Within RPBE, an interstitial oxygen impurity at the 104° asymmetrical (2 -3 5)/(-1 0 -1) boundary in NiSi (MnP prototype) (MLFF-screened site, rank 1 out of 156 counting from the most stable, areal solute concentration 0.79 atoms/nm²) (remark: not checked against measurements; may depend on the cell's size) is found to have a segregation energy with the solute's ground-state site in bulk NiSi taken as zero (negative when bound) of -2.71 eV.